DFT results

At the HSE06 level, a Ga dangling bond with two As and one O back-bond near the Al$_2$O$_3$/Ga-terminated GaAs(001) interface (0.8 Å into the GaAs from interface 1, the upper cation-terminated (001) face of GaAs against Al2O3, total charge +1, reaction: Ga-H + H on an anion → bare Ga + H2) (remark: one path at one site in one model; not checked against measurements) shows an energy of the initial state relative to the neutral dangling bond alone, H2 in the gas and a hole at the valence edge of GaAs of -1.49 eV, an energy of the transition state relative to the neutral dangling bond alone, H2 in the gas and a hole at the valence edge of GaAs of -0.72 eV and an energy of the final state relative to the neutral dangling bond alone, H2 in the gas and a hole at the valence edge of GaAs of -0.78 eV.

According to r²SCAN, a near-interface Ga dangling bond backed by three As, HfO$_2$ on GaAs(110) (1.0 Å into the GaAs from interface 2, the lower (110) face of GaAs against HfO2, total charge +1, reaction: Ga-H + H in a bond of the channel → bare Ga + H2) (remark: one path at one site in one model; the bonds that change differ from those named; not checked against measurements) has an energy of the initial state relative to the neutral dangling bond alone, H2 in the gas and a hole at the valence edge of GaAs of -0.98 eV, an energy of the transition state relative to the neutral dangling bond alone, H2 in the gas and a hole at the valence edge of GaAs of 0.01 eV and an energy of the final state relative to the neutral dangling bond alone, H2 in the gas and a hole at the valence edge of GaAs of -0.65 eV.